Computed values

Q: What does SevenNet-0 (machine-learned potential) give for KLa2NbO6 [C2/m]?
A: The ΔEf is -3.0 eV/atom.

Q: What does rev-vdW-DF2 give for Ti2In [Cmcm]?
A: The density of states within about 0.2 eV of the Fermi energy is 1.059 states/eV per atom.

Task: estimate the r²SCAN result for TiNi6Ge6 [P6/mmm].
Answer: density 8.242 g/cm³, average nearest-neighbor distance 2.439 angstrom, a-axis lattice constant 5.029 angstrom, unit cell dimension c 7.688 angstrom and mean distance between the nickel site and the 10 closest atoms 2.489 angstrom

Task: estimate the HSE06 result for CO2 [P42/mnm].
Answer: theoretical VBM–CBM gap 8.4 eV

Task: estimate the r²SCAN result for Sc2Se2Te [R3m].
Answer: theoretical VBM–CBM gap 0.7 eV

Task: estimate the r2SCAN+rVV10 result for Ba2CoKN [P4/mmm].
Answer: ΔEf 0.1 eV/atom

Q: What does PBEsol give for Ga4AlP3As2 [Imm2]?
A: The longitudinal wave speed cL in a polycrystal is 5.750 km s⁻¹, the polycrystalline shear wave velocity is 3.326 km s⁻¹ and the elastic-constant Debye temperature TD is 397.3 K.

Q: What does r²SCAN give for Hg3Zn4Te7 [R3m]?
A: The theoretical VBM–CBM gap is 0.3 eV.

Task: estimate the PBEsol result for Sc3Zr2N4 [R-3m] (remark: without LO-TO splitting).
Answer: highest phonon wavenumber at q = 0 (without LO–TO splitting) 581 cm⁻¹

Task: estimate the PBEsol result for Bi2YS4Cl [C2/m] (under 1 GPa pressure).
Answer: theoretical minimum direct band gap 1.799 eV

Q: What does r²SCAN give for NaGaAsH [P63mc]?
A: The cell volume per atom is 19 Å³ per atom.

Q: What does PBEsol+DMFT give for W2Co2Ni3 [Cmmm]?
A: The largest lasting magnetic moment of any d shell in the paramagnetic regime is 0.775 μ_B, the instantaneous d-shell moment (maximum over sites) is 1.606 μ_B and the quasiparticle mass renormalization is 1.924.

Task: estimate the PBEsol result for RuPt2NiAl4 [Cmmm] ((010) plane strained biaxially by +2%).
Answer: cell volume per atom 13 Å³ per atom

Task: estimate the rev-vdW-DF2 result for Sc2S2Se [R-3m].
Answer: me* 0.77 m_e

Q: What does HSE03+SOC give for Ru2In3Pb [Fmmm]?
A: The theoretical VBM–CBM gap is 0.0 eV.

Q: What does PET-OMat-S (machine-learned potential) give for CoNiGa2 [Pm]?
A: The lowest optical phonon frequency at Γ (imaginary shown as negative) is 66.82 cm⁻¹.

Q: What does AM05+U+SOC give for TiVO3 [Pm-3m] (remark: not the ground state)?
A: The net magnetization is 0.6 μ_B/atom.

Task: estimate the PET-OMAD-S (machine-learned potential) result for In2GaAlAs4 [P3m1] (on the lattice of In2GaAlP4).
Answer: single-crystal elastic constant C44 20.89 GPa, Hill-averaged Poisson ratio 0.393, longitudinal wave speed cL in a polycrystal 4.704 km s⁻¹, polycrystalline shear wave velocity 1.974 km s⁻¹ and elastic-constant Debye temperature TD 234.3 K

Q: What does PBEsol give for CaRhFeP2 [I-4m2]?
A: The theoretical VBM–CBM gap is 0.0 eV.

Task: estimate the PBEsol result for AgAl2S4 [P-42m].
Answer: density of states within about 0.2 eV of the Fermi energy 0.562 states/eV per atom, polycrystalline shear modulus in the Voigt-Reuss-Hill approximation 15.65 GPa, Hill Young's modulus EH 42.01 GPa, single-crystal elastic constant C11 61.66 GPa, single-crystal elastic constant C12 50.38 GPa and single-crystal elastic constant C13 29.38 GPa

Task: estimate the optPBE-vdW result for Ir7NiGe4 [C2/m].
Answer: ΔEf -0.1 eV/atom

Task: estimate the MACE-MPA-0 (machine-learned potential) result for MnCoPd2Fe8 [I4mm].
Answer: ΔEf 0.0 eV/atom

Q: What does HSE06 give for NpAsS [P4/nmm] (+0.5% biaxial strain in the (001) plane)?
A: The density of states within about 0.2 eV of the Fermi energy is 0.248 states/eV per atom, the degree of spin polarisation around EF is 45.66 % and the highest spin moment of any atom is 3.488 μ_B.

Task: estimate the HISS result for LaMgBi2 [I4/mmm].
Answer: theoretical VBM–CBM gap 0.0 eV